First-principles data

According to RPBE, bulk diffusion of Li in Rh (remark: the same calculation in r2SCAN missed its lab check) has a Q (formation + migration) of 3.23 eV.

According to RPBE, Ge diffusion along the Σ5 (210)[001] symmetric tilt grain boundary in fcc Ir (remark: the same calculation in r2SCAN missed its lab check) has an activation energy for diffusion along [001] (including any defect formation energy) of 2.16 eV, an activation energy for diffusion along [1-20] (including any defect formation energy) of 2.85 eV, a minimum activation energy over directions, referenced to bulk diffusion of -1.14 eV and an activation energy in the easiest direction minus the bulk value, plus the segregation energy of -2.29 eV.

At the RPBE level, O diffusion along the Σ11 (332)[1-10] symmetric tilt grain boundary in bcc Mo (remark: the same calculation in r2SCAN missed its lab check) shows an activation energy for diffusion along [1-10] (including any defect formation energy) of 1.80 eV and an activation energy for diffusion along [11-3] (including any defect formation energy) of 1.19 eV.

At the RPBE level, Pd diffusion in bulk hcp Ru (remark: the same calculation in r2SCAN missed its lab check) shows a Q (formation + migration) of 4.62 eV.